Relaxed structures from a DFT study of these cases:
- HfCl4 adsorbed on a full inhibitor layer of 1,2,4-triazole (bound by triazole + OH* → C2H2N3* + H2O; 4.2 per nm²) on amorphous HfO2 with 6.7 OH per nm²
- the reaction [C2H2N3]* + HfCl4 → Cl* + [C2H2N3]HfCl3* at a full inhibitor layer of 1,2,4-triazole (bound by triazole + OH* → C2H2N3* + H2O; 4.2 per nm²) on amorphous HfO2 with 6.7 OH per nm²
- the reaction HfCl4 → HfCl3* + Cl* at a full inhibitor layer of 1,2,4-triazole (bound by triazole + OH* → C2H2N3* + H2O; 4.2 per nm²) on amorphous HfO2 with 6.7 OH per nm²
- the reaction O-H* + HfCl4 → O-HfCl3* + HCl at a full inhibitor layer of 1,2,4-triazole (bound by triazole + OH* → C2H2N3* + H2O; 4.2 per nm²) on amorphous HfO2 with 6.7 OH per nm²
- HfCl4 adsorbed on a full inhibitor layer of 1,2,4-triazole (bound by triazole + OH* → C2H2N3* + H2O; 4.2 per nm²), less one molecule per cell, on amorphous HfO2 with 6.7 OH per nm²
- the reaction HfCl4 → HfCl3* + Cl* at a full inhibitor layer of 1,2,4-triazole (bound by triazole + OH* → C2H2N3* + H2O; 4.2 per nm²), less one molecule per cell, on amorphous HfO2 with 6.7 OH per nm²
- the reaction O-H* + HfCl4 → O-HfCl3* + HCl at a full inhibitor layer of 1,2,4-triazole (bound by triazole + OH* → C2H2N3* + H2O; 4.2 per nm²), less one molecule per cell, on amorphous HfO2 with 6.7 OH per nm²

They can include metastable forms and reference structures, such as a clean host or a free molecule. Learned potentials proposed many of the starting structures, and made any amorphous part.

A slab (C8Cl4H18Hf29N12O59), relaxed in r2SCAN+rVV10 with the first 49 atoms held:
130
Lattice="11.0452 0 0 -0.3012 10.8186 0 0 0 30" pbc="T T F"
H 3.936 6.808 6
O 4.147 7.473 6.655
H 0.503 1.544 7.021
H 2.618 3.776 7.005
O 1.034 0.885 7.479
O 1.971 3.436 7.627
H 6.892 8.544 7.691
O 1.544 9.102 7.87
O 9.528 8.735 8.066
Hf 3.057 7.979 8.209
H 4.377 10.627 8.22
O 2.018 6.307 8.3
O 4.565 9.685 8.312
O 6.901 8.257 8.61
Hf -0.088 9.996 8.559
O 10.165 4.413 8.75
Hf 2.333 1.742 8.914
O 4.261 1.958 8.916
Hf 1.026 4.792 8.981
H 6.879 6.044 8.958
O 9.872 0.572 9.287
O 6.962 5.309 9.578
O 7.571 2.533 9.751
Hf 8.725 8.243 9.782
O 1.72 0.124 9.932
Hf 5.617 9.168 10.042
O 1.548 3.061 10.13
Hf 8.717 4.309 10.109
O 3.958 7.954 10.117
Hf 5.618 2.347 10.356
O 9.403 6.454 10.389
O 10.53 9.066 10.431
O 5.564 0.263 10.567
Hf 8.797 1.012 10.78
O 7.66 9.826 10.836
O 0.983 5.385 10.872
O 5.046 4.194 10.951
O 6.887 7.56 10.973
O 9.74 2.813 11.216
Hf 6.206 5.764 11.69
O 1.466 8.172 11.661
Hf 0.733 10.249 11.7
Hf -0.152 6.857 11.828
Hf 0.517 3.438 11.92
O 7.726 4.499 11.956
O 4.279 2.079 12.061
O 6.846 1.814 12.203
Hf 3.387 7.977 12.179
O 5.192 9.052 12.168
O 9.991 0.181 12.221
O 1.033 1.479 12.313
O 4.165 6.128 12.354
O 10.299 5.058 12.617
O 2.837 10.216 12.562
Hf 5.119 0.284 12.664
Hf 4.007 3.96 12.757
O 9.361 8.118 12.807
Hf 7.353 8.685 12.774
O 2.076 4.059 13.214
Hf 7.502 3.164 13.535
O 5.795 4.303 13.525
O 6.747 6.873 13.458
O 6.65 10.444 13.574
O 0.442 9.899 13.698
Hf 10.787 1.063 13.926
O 0.357 6.92 13.926
O -0.043 3.131 14.063
O 8.862 1.747 14.225
O 2.951 8.177 14.235
Hf 10.278 5.105 14.635
O 4.414 0.239 14.67
O 8.271 4.783 14.674
Hf 2.224 10.089 14.743
O 3.868 3.104 14.838
H 5.745 4.958 14.81
Hf 10.12 8.591 14.759
O 1.616 1.19 15.021
O 7.871 8.699 14.951
O 6.595 1.94 15.058
Hf 7.931 0.192 15.176
Hf 1.799 3.244 15.175
Hf 7.525 6.59 15.344
O 9.599 10.536 15.252
Hf 1.833 6.921 15.442
O 3.468 5.818 15.549
O 0.964 5.067 15.658
O 5.943 5.354 15.733
O 9.53 6.798 15.669
O 0.882 8.703 15.845
Hf 4.864 1.788 15.909
N 9.97 3.617 16.527
N 0.01 2.793 16.705
Hf 4.382 4.996 16.999
N 2.716 10.388 16.974
O 7.023 0.192 17.086
C 8.961 3.033 17.135
O 2.797 3.44 17.068
H 7.962 3.441 17.155
H 6.126 10.291 17.349
N 3.998 0.43 17.419
C 10.636 1.756 17.398
O 5.359 3.151 17.421
N 7.139 6.54 17.589
H 0.214 0.921 17.675
N 9.318 1.85 17.7
N 1.998 6.801 17.725
H 2.209 3.418 17.831
H 1.092 9.523 17.995
N 5.92 6.184 18.147
Cl 9.347 9.492 18.055
C 1.967 10.142 18.053
H 5.974 2.98 18.172
N 2.95 6.032 18.357
H 9.024 6.854 18.484
H 0.21 7.658 18.461
C 7.984 6.61 18.622
C 3.758 0.611 18.725
C 1.087 7.062 18.665
Hf 8.214 0.366 19.069
N 2.392 10.762 19.159
H 4.392 1.232 19.341
C 6.158 6.102 19.462
C 2.527 5.909 19.622
Cl 6.98 2.368 19.755
N 7.423 6.34 19.8
Cl 6.232 9.656 19.75
N 1.373 6.529 19.855
H 5.382 5.864 20.175
H 3.076 5.353 20.368
Cl 9.677 0.57 20.861

A slab (C8Cl4H18Hf29N12O59), relaxed in r2SCAN+rVV10 with the first 49 atoms held:
130
Lattice="11.0452 0 0 -0.3012 10.8186 0 0 0 30" pbc="T T F"
H 3.936 6.808 6
O 4.147 7.473 6.655
H 0.503 1.544 7.021
H 2.618 3.776 7.005
O 1.034 0.885 7.479
O 1.971 3.436 7.627
H 6.892 8.544 7.691
O 1.544 9.102 7.87
O 9.528 8.735 8.066
Hf 3.057 7.979 8.209
H 4.377 10.627 8.22
O 2.018 6.307 8.3
O 4.565 9.685 8.312
O 6.901 8.257 8.61
Hf -0.088 9.996 8.559
O 10.165 4.413 8.75
Hf 2.333 1.742 8.914
O 4.261 1.958 8.916
Hf 1.026 4.792 8.981
H 6.879 6.044 8.958
O 9.872 0.572 9.287
O 6.962 5.309 9.578
O 7.571 2.533 9.751
Hf 8.725 8.243 9.782
O 1.72 0.124 9.932
Hf 5.617 9.168 10.042
O 1.548 3.061 10.13
Hf 8.717 4.309 10.109
O 3.958 7.954 10.117
Hf 5.618 2.347 10.356
O 9.403 6.454 10.389
O 10.53 9.066 10.431
O 5.564 0.263 10.567
Hf 8.797 1.012 10.78
O 7.66 9.826 10.836
O 0.983 5.385 10.872
O 5.046 4.194 10.951
O 6.887 7.56 10.973
O 9.74 2.813 11.216
Hf 6.206 5.764 11.69
O 1.466 8.172 11.661
Hf 0.733 10.249 11.7
Hf -0.152 6.857 11.828
Hf 0.517 3.438 11.92
O 7.726 4.499 11.956
O 4.279 2.079 12.061
O 6.846 1.814 12.203
Hf 3.387 7.977 12.179
O 5.192 9.052 12.168
O 10.002 0.169 12.216
O 1.04 1.47 12.328
O 4.168 6.12 12.363
O 10.316 5.048 12.62
O 2.835 10.202 12.563
Hf 5.132 0.289 12.684
Hf 3.997 3.938 12.781
O 9.357 8.103 12.787
Hf 7.344 8.722 12.794
O 2.085 4.047 13.198
Hf 7.591 3.126 13.518
O 6.722 6.892 13.459
O 5.826 4.358 13.583
O 6.639 10.473 13.626
O 0.439 9.883 13.695
Hf 10.796 1.032 13.941
O 0.374 6.906 13.92
O -0.027 3.108 14.066
O 8.878 1.698 14.171
O 2.974 8.174 14.232
H 5.828 4.734 14.546
O 8.315 4.772 14.6
Hf 10.312 5.102 14.646
O 4.359 0.284 14.658
Hf 10.109 8.559 14.721
Hf 2.226 10.077 14.712
O 3.9 3.057 14.781
O 7.897 8.702 14.922
O 1.61 1.155 15.046
O 6.607 2.06 15.02
Hf 1.841 3.201 15.171
Hf 7.929 0.238 15.271
Hf 7.494 6.559 15.3
O 9.604 10.482 15.306
Hf 1.871 6.901 15.422
O 3.565 5.839 15.508
O 1.041 5.043 15.618
O 9.512 6.789 15.664
O 0.884 8.659 15.832
O 6.139 5.217 15.918
Hf 4.926 1.743 15.962
N 10 3.688 16.528
H 7.922 3.459 16.649
O 6.431 0.25 16.705
N -0.01 2.801 16.738
C 8.894 3.015 16.794
O 2.913 3.418 17.011
Hf 4.48 5.062 16.965
N 2.65 10.341 16.991
N 9.107 1.73 17.135
C 10.459 1.665 17.108
H 11.019 0.771 17.329
N 6.755 7.313 17.322
N 3.76 0.522 17.458
H 5.977 10.51 17.481
O 5.364 3.133 17.57
N 1.955 6.706 17.701
H 6.294 3.141 17.822
H 2.351 3.39 17.795
N 5.531 6.914 17.832
H 7.97 8.98 17.776
H 1.098 9.271 17.924
C 7.046 8.446 17.95
C 1.871 10.009 18.007
H 0.032 7.353 18.312
N 2.89 5.937 18.352
C 0.938 6.819 18.561
C 3.433 0.724 18.721
C 5.189 7.871 18.7
N 6.098 8.849 18.804
N 2.13 10.734 19.107
H 3.906 1.461 19.348
H 4.268 7.846 19.262
C 2.363 5.674 19.553
N 1.148 6.201 19.724
Cl 10.264 9.883 19.851
H 2.885 5.098 20.303
Hf 1.047 10.565 21.183
Cl 1.884 2.039 21.265
Cl 2.731 9.003 21.611
Cl -0.051 10.466 23.232

A slab (C8Cl4H18Hf29N12O59), relaxed in r2SCAN+rVV10 with the first 49 atoms held:
130
Lattice="11.0452 0 0 -0.3012 10.8186 0 0 0 30" pbc="T T F"
H 3.936 6.808 6
O 4.147 7.473 6.655
H 0.503 1.544 7.021
H 2.618 3.776 7.005
O 1.034 0.885 7.479
O 1.971 3.436 7.627
H 6.892 8.544 7.691
O 1.544 9.102 7.87
O 9.528 8.735 8.066
Hf 3.057 7.979 8.209
H 4.377 10.627 8.22
O 2.018 6.307 8.3
O 4.565 9.685 8.312
O 6.901 8.257 8.61
Hf -0.088 9.996 8.559
O 10.165 4.413 8.75
Hf 2.333 1.742 8.914
O 4.261 1.958 8.916
Hf 1.026 4.792 8.981
H 6.879 6.044 8.958
O 9.872 0.572 9.287
O 6.962 5.309 9.578
O 7.571 2.533 9.751
Hf 8.725 8.243 9.782
O 1.72 0.124 9.932
Hf 5.617 9.168 10.042
O 1.548 3.061 10.13
Hf 8.717 4.309 10.109
O 3.958 7.954 10.117
Hf 5.618 2.347 10.356
O 9.403 6.454 10.389
O 10.53 9.066 10.431
O 5.564 0.263 10.567
Hf 8.797 1.012 10.78
O 7.66 9.826 10.836
O 0.983 5.385 10.872
O 5.046 4.194 10.951
O 6.887 7.56 10.973
O 9.74 2.813 11.216
Hf 6.206 5.764 11.69
O 1.466 8.172 11.661
Hf 0.733 10.249 11.7
Hf -0.152 6.857 11.828
Hf 0.517 3.438 11.92
O 7.726 4.499 11.956
O 4.279 2.079 12.061
O 6.846 1.814 12.203
Hf 3.387 7.977 12.179
O 5.192 9.052 12.168
O 10 0.167 12.218
O 1.038 1.469 12.326
O 4.166 6.122 12.367
O 10.313 5.049 12.619
O 2.837 10.203 12.565
Hf 5.121 0.289 12.69
Hf 3.991 3.936 12.772
O 9.359 8.101 12.789
Hf 7.342 8.721 12.795
O 2.081 4.061 13.19
Hf 7.575 3.127 13.528
O 6.725 6.89 13.461
O 5.822 4.373 13.575
O 6.635 10.47 13.632
O 0.442 9.881 13.703
Hf 10.792 1.031 13.939
O 0.38 6.9 13.916
O -0.023 3.107 14.056
O 8.876 1.712 14.177
O 2.976 8.173 14.232
H 5.815 4.745 14.53
O 8.316 4.77 14.607
Hf 10.313 5.093 14.642
O 4.355 0.293 14.667
O 3.901 3.062 14.746
Hf 10.106 8.561 14.72
Hf 2.225 10.087 14.745
O 7.898 8.69 14.923
O 1.613 1.155 15.032
O 6.59 2.065 15.026
Hf 1.848 3.197 15.157
Hf 7.913 0.261 15.27
Hf 7.498 6.568 15.302
O 9.587 10.482 15.295
Hf 1.874 6.907 15.397
O 1.052 5.038 15.611
O 3.563 5.845 15.575
O 9.52 6.785 15.668
O 0.878 8.636 15.847
O 6.144 5.219 15.927
Hf 4.89 1.756 15.991
N 10.023 3.673 16.523
O 6.428 0.279 16.716
N 0.012 2.778 16.696
H 7.947 3.454 16.702
C 8.92 3.003 16.816
O 2.986 3.33 16.984
Hf 4.523 5.05 16.992
N 2.654 10.316 17.003
C 10.489 1.644 17.078
N 9.138 1.716 17.143
H 0.013 0.753 17.286
N 6.683 7.366 17.276
N 3.783 0.485 17.46
H 5.947 10.533 17.478
O 5.405 3.133 17.599
N 1.891 6.62 17.713
H 7.888 9.037 17.73
H 2.51 3.121 17.798
H 6.33 3.127 17.873
N 5.514 6.907 17.851
C 6.989 8.473 17.94
H -0.18 6.902 18.047
H 1.321 9.058 18.042
C 2.064 9.83 18.103
N 2.827 5.869 18.389
C 0.754 6.465 18.366
C 3.645 0.502 18.788
C 5.209 7.811 18.789
N 6.098 8.807 18.879
Cl 8.807 5.745 19.245
N 2.471 10.413 19.233
H 4.198 1.187 19.413
C 2.19 5.329 19.413
N 0.881 5.653 19.432
H 4.326 7.735 19.404
Cl 0.628 2.649 20.066
H 2.661 4.688 20.141
Hf 10.268 4.474 20.617
Cl 8.527 3.122 21.408
Cl -0.089 5.536 22.547

A slab (C8Cl4H18Hf29N12O59), relaxed in r2SCAN+rVV10 with the first 49 atoms held:
130
Lattice="11.0452 0 0 -0.3012 10.8186 0 0 0 30" pbc="T T F"
H 3.936 6.808 6
O 4.147 7.473 6.655
H 0.503 1.544 7.021
H 2.618 3.776 7.005
O 1.034 0.885 7.479
O 1.971 3.436 7.627
H 6.892 8.544 7.691
O 1.544 9.102 7.87
O 9.528 8.735 8.066
Hf 3.057 7.979 8.209
H 4.377 10.627 8.22
O 2.018 6.307 8.3
O 4.565 9.685 8.312
O 6.901 8.257 8.61
Hf -0.088 9.996 8.559
O 10.165 4.413 8.75
Hf 2.333 1.742 8.914
O 4.261 1.958 8.916
Hf 1.026 4.792 8.981
H 6.879 6.044 8.958
O 9.872 0.572 9.287
O 6.962 5.309 9.578
O 7.571 2.533 9.751
Hf 8.725 8.243 9.782
O 1.72 0.124 9.932
Hf 5.617 9.168 10.042
O 1.548 3.061 10.13
Hf 8.717 4.309 10.109
O 3.958 7.954 10.117
Hf 5.618 2.347 10.356
O 9.403 6.454 10.389
O 10.53 9.066 10.431
O 5.564 0.263 10.567
Hf 8.797 1.012 10.78
O 7.66 9.826 10.836
O 0.983 5.385 10.872
O 5.046 4.194 10.951
O 6.887 7.56 10.973
O 9.74 2.813 11.216
Hf 6.206 5.764 11.69
O 1.466 8.172 11.661
Hf 0.733 10.249 11.7
Hf -0.152 6.857 11.828
Hf 0.517 3.438 11.92
O 7.726 4.499 11.956
O 4.279 2.079 12.061
O 6.846 1.814 12.203
Hf 3.387 7.977 12.179
O 5.192 9.052 12.168
O 9.993 0.181 12.217
O 1.035 1.481 12.313
O 4.163 6.126 12.355
O 10.3 5.056 12.615
O 2.837 10.219 12.559
Hf 5.116 0.283 12.662
Hf 4.01 3.959 12.761
O 9.358 8.117 12.804
Hf 7.35 8.684 12.775
O 2.082 4.045 13.227
Hf 7.511 3.161 13.53
O 5.796 4.293 13.528
O 6.739 6.871 13.458
O 6.648 10.446 13.574
O 0.442 9.899 13.697
Hf 10.79 1.063 13.925
O 0.352 6.921 13.922
O -0.045 3.132 14.068
O 8.867 1.741 14.219
O 2.945 8.185 14.231
Hf 10.278 5.106 14.632
O 4.413 0.238 14.672
O 8.272 4.784 14.666
Hf 2.219 10.092 14.745
H 5.755 4.927 14.817
Hf 10.113 8.59 14.755
O 3.874 3.107 14.894
O 7.866 8.697 14.949
O 1.611 1.192 15.027
O 6.612 1.949 15.049
Hf 7.93 0.192 15.176
Hf 1.799 3.24 15.193
O 9.598 10.534 15.248
Hf 7.517 6.581 15.342
Hf 1.83 6.926 15.438
O 3.478 5.845 15.543
O 0.963 5.073 15.658
O 5.951 5.322 15.743
O 9.522 6.799 15.668
O 0.872 8.703 15.843
Hf 4.897 1.767 15.921
N 9.952 3.628 16.524
N -0.015 2.799 16.713
Hf 4.366 4.993 16.991
N 2.689 10.391 16.978
O 6.934 0.239 17.056
C 8.934 3.053 17.124
O 2.742 3.504 17.103
H 7.937 3.466 17.135
H 6.083 10.308 17.339
N 3.948 0.455 17.424
C 10.599 1.767 17.405
O 5.325 3.143 17.435
N 7.125 6.546 17.586
H 0.172 0.931 17.694
N 9.278 1.868 17.695
N 1.991 6.816 17.718
H 2.106 3.588 17.821
H 1.052 9.529 17.98
Cl 9.272 9.523 18.038
C 1.919 10.159 18.044
N 5.906 6.188 18.143
H 5.918 2.979 18.204
N 2.946 6.057 18.356
H 0.189 7.657 18.439
H 9.003 6.889 18.488
C 7.964 6.638 18.623
C 3.677 0.663 18.72
C 1.07 7.07 18.651
Hf 8.159 0.402 19.066
N 2.31 10.81 19.146
H 4.288 1.307 19.335
C 6.138 6.127 19.46
C 2.515 5.929 19.617
Cl 6.161 9.695 19.718
Cl 6.954 2.407 19.774
N 7.399 6.381 19.802
N 1.352 6.538 19.842
H 5.359 5.894 20.171
H 3.063 5.378 20.368
Cl 9.611 0.561 20.863

A slab (C8Cl3H17Hf29N12O59), relaxed in r2SCAN+rVV10 with the first 49 atoms held:
128
Lattice="11.0452 0 0 -0.3012 10.8186 0 0 0 30" pbc="T T F"
H 3.936 6.808 6
O 4.147 7.473 6.655
H 0.503 1.544 7.021
H 2.618 3.776 7.005
O 1.034 0.885 7.479
O 1.971 3.436 7.627
H 6.892 8.544 7.691
O 1.544 9.102 7.87
O 9.528 8.735 8.066
Hf 3.057 7.979 8.209
H 4.377 10.627 8.22
O 2.018 6.307 8.3
O 4.565 9.685 8.312
O 6.901 8.257 8.61
Hf -0.088 9.996 8.559
O 10.165 4.413 8.75
Hf 2.333 1.742 8.914
O 4.261 1.958 8.916
Hf 1.026 4.792 8.981
H 6.879 6.044 8.958
O 9.872 0.572 9.287
O 6.962 5.309 9.578
O 7.571 2.533 9.751
Hf 8.725 8.243 9.782
O 1.72 0.124 9.932
Hf 5.617 9.168 10.042
O 1.548 3.061 10.13
Hf 8.717 4.309 10.109
O 3.958 7.954 10.117
Hf 5.618 2.347 10.356
O 9.403 6.454 10.389
O 10.53 9.066 10.431
O 5.564 0.263 10.567
Hf 8.797 1.012 10.78
O 7.66 9.826 10.836
O 0.983 5.385 10.872
O 5.046 4.194 10.951
O 6.887 7.56 10.973
O 9.74 2.813 11.216
Hf 6.206 5.764 11.69
O 1.466 8.172 11.661
Hf 0.733 10.249 11.7
Hf -0.152 6.857 11.828
Hf 0.517 3.438 11.92
O 7.726 4.499 11.956
O 4.279 2.079 12.061
O 6.846 1.814 12.203
Hf 3.387 7.977 12.179
O 5.192 9.052 12.168
O 9.971 0.181 12.253
O 1.029 1.47 12.335
O 4.165 6.12 12.368
O 10.314 5.038 12.603
O 2.828 10.203 12.566
Hf 5.099 0.29 12.691
Hf 3.997 3.937 12.773
O 9.371 8.1 12.79
Hf 7.356 8.711 12.76
O 2.086 4.072 13.199
O 6.711 6.904 13.45
Hf 7.571 3.122 13.53
O 6.64 10.464 13.542
O 5.817 4.377 13.597
O 0.436 9.904 13.711
O 0.383 6.895 13.922
Hf 10.797 1.044 13.978
O 0.001 3.111 14.089
O 2.991 8.164 14.245
O 8.884 1.735 14.259
H 5.797 4.759 14.553
O 8.305 4.811 14.564
Hf 10.316 5.117 14.621
O 4.375 0.246 14.686
O 3.891 3.01 14.705
Hf 10.124 8.581 14.735
Hf 2.227 10.07 14.764
O 6.554 1.993 14.928
O 7.892 8.742 14.891
O 1.594 1.181 15.08
Hf 7.885 0.184 15.171
Hf 1.882 3.213 15.157
Hf 7.478 6.587 15.29
Hf 1.903 6.876 15.436
O 9.59 10.518 15.377
O 1.035 5.013 15.641
O 3.553 5.773 15.685
O 9.501 6.81 15.653
O 0.891 8.648 15.827
Hf 4.909 1.764 15.987
O 6.124 5.265 15.952
N 9.892 3.737 16.406
H 7.802 3.94 16.58
O 6.573 0.308 16.751
C 8.714 3.446 16.89
N 10.794 2.871 16.965
O 3.093 3.262 16.995
N 2.648 10.36 17.005
Hf 4.549 5.042 17.145
N 6.738 7.385 17.288
O 5.727 3.068 17.432
N 3.843 0.468 17.476
H 6.081 10.519 17.479
N 1.893 6.752 17.666
C 10.092 2.128 17.806
N 8.763 2.444 17.795
H 2.672 3.037 17.834
N 5.546 6.973 17.847
H 8.013 8.995 17.773
C 7.091 8.466 17.974
H 1.069 9.362 17.971
C 1.882 10.056 18.058
H -0.037 7.465 18.162
H 10.521 1.353 18.422
N 2.771 5.955 18.357
C 0.837 6.911 18.469
C 3.553 0.631 18.77
C 5.276 7.867 18.799
N 6.209 8.822 18.913
Hf 6.925 3.052 18.971
N 2.223 10.702 19.176
H 4.108 1.301 19.41
H 4.389 7.807 19.411
C 2.171 5.729 19.535
N 0.968 6.298 19.643
Cl 8.218 4.906 19.654
Cl 4.965 4.323 19.86
H 2.628 5.148 20.317
Cl 6.833 1.2 20.355

A slab (C8Cl4H18Hf29N12O59), relaxed in r2SCAN+rVV10 with the first 49 atoms held:
130
Lattice="11.0452 0 0 -0.3012 10.8186 0 0 0 30" pbc="T T F"
H 3.936 6.808 6
O 4.147 7.473 6.655
H 0.503 1.544 7.021
H 2.618 3.776 7.005
O 1.034 0.885 7.479
O 1.971 3.436 7.627
H 6.892 8.544 7.691
O 1.544 9.102 7.87
O 9.528 8.735 8.066
Hf 3.057 7.979 8.209
H 4.377 10.627 8.22
O 2.018 6.307 8.3
O 4.565 9.685 8.312
O 6.901 8.257 8.61
Hf -0.088 9.996 8.559
O 10.165 4.413 8.75
Hf 2.333 1.742 8.914
O 4.261 1.958 8.916
Hf 1.026 4.792 8.981
H 6.879 6.044 8.958
O 9.872 0.572 9.287
O 6.962 5.309 9.578
O 7.571 2.533 9.751
Hf 8.725 8.243 9.782
O 1.72 0.124 9.932
Hf 5.617 9.168 10.042
O 1.548 3.061 10.13
Hf 8.717 4.309 10.109
O 3.958 7.954 10.117
Hf 5.618 2.347 10.356
O 9.403 6.454 10.389
O 10.53 9.066 10.431
O 5.564 0.263 10.567
Hf 8.797 1.012 10.78
O 7.66 9.826 10.836
O 0.983 5.385 10.872
O 5.046 4.194 10.951
O 6.887 7.56 10.973
O 9.74 2.813 11.216
Hf 6.206 5.764 11.69
O 1.466 8.172 11.661
Hf 0.733 10.249 11.7
Hf -0.152 6.857 11.828
Hf 0.517 3.438 11.92
O 7.726 4.499 11.956
O 4.279 2.079 12.061
O 6.846 1.814 12.203
Hf 3.387 7.977 12.179
O 5.192 9.052 12.168
O 10.011 0.18 12.219
O 1.053 1.48 12.322
O 4.172 6.123 12.369
O 10.312 5.043 12.626
O 2.854 10.226 12.572
Hf 5.105 0.291 12.693
Hf 3.984 3.934 12.765
O 9.364 8.104 12.759
Hf 7.347 8.696 12.774
O 2.082 4.082 13.202
Hf 7.568 3.119 13.53
O 6.718 6.873 13.463
O 5.807 4.365 13.623
O 6.656 10.468 13.552
O 0.455 9.91 13.692
Hf 10.832 1.053 13.946
O 0.365 6.9 13.921
O 0.025 3.121 14.074
O 8.913 1.747 14.157
O 2.958 8.195 14.226
H 5.748 4.72 14.568
O 8.316 4.764 14.604
O 4.425 0.281 14.727
O 3.875 3.008 14.677
Hf 10.329 5.098 14.653
Hf 10.109 8.569 14.699
Hf 2.238 10.09 14.754
O 7.899 8.71 14.876
O 1.632 1.185 15.049
O 6.611 2.001 15.021
Hf 7.952 0.224 15.143
Hf 1.88 3.219 15.171
Hf 7.494 6.507 15.301
O 9.61 10.507 15.284
Hf 1.851 6.937 15.452
O 1.077 5.032 15.641
O 9.504 6.791 15.645
O 3.577 6.011 15.692
O 0.848 8.698 15.803
Hf 4.899 1.827 16.008
O 6.134 5.208 16.073
N 9.965 3.678 16.482
N -0.067 2.763 16.714
O 6.726 0.006 16.812
C 8.843 3.089 16.839
H 7.875 3.562 16.781
H 5.956 9.987 16.901
O 3.434 3.418 16.996
N 2.614 10.344 16.977
C 10.382 1.688 17.194
Hf 4.541 5.414 17.23
N 9.026 1.822 17.272
N 6.989 7.365 17.335
N 3.741 0.535 17.401
H 10.91 0.8 17.494
N 1.792 6.88 17.681
O 6.032 2.149 17.805
N 5.691 7.308 17.791
H 8.568 8.7 17.781
H 3.151 3.189 17.894
C 7.546 8.398 17.936
H 1.002 9.393 17.955
C 1.789 10.12 18.01
H -0.169 7.417 18.268
H 5.843 2.909 18.398
N 2.847 6.381 18.402
C 0.805 7.052 18.561
C 5.558 8.339 18.627
C 3.351 0.824 18.651
N 6.692 9.058 18.731
Hf 7.397 0.792 18.875
N 2.329 0.08 19.066
H 4.645 8.565 19.157
H 3.846 1.57 19.255
Cl 9.182 10.535 19.449
Cl 5.077 4.475 19.459
C 2.406 6.32 19.67
N 1.143 6.724 19.807
Cl 8.067 2.732 20.048
H 3.028 5.968 20.476
Cl 5.806 0.328 20.557
